HfZrN in P3m1 by HSE06 -> computed band gap Eg 0.0 eV
germanium in Cmcm by evGW0@r2SCAN -> computed band gap Eg 0.7 eV
ScGaN2 in P3m1, -3% uniaxial strain along [1-100] by DD-r2SCANH -> computed band gap Eg 3.6 eV
Al2GaInN2Sb2 in Pm by HISS -> computed band gap Eg 0.0 eV
TaAl2 in P4/nmm by HISS -> computed band gap Eg 0.0 eV
vanadium disilicide in Fm-3m by LDA -> computed band gap Eg 0.0 eV; vs experiment: VSi2 (P6222): band gap 0 eV (a metal, no gap)
scandium indium aluminum nitride Sc2InAlN4 in C2/m, -1.6% uniaxial strain along [100] by HSE06 -> computed band gap Eg 2.7 eV
Zr2Pt2GaAl intermetallic in P-6m2 by HSE06 -> computed band gap Eg 0.0 eV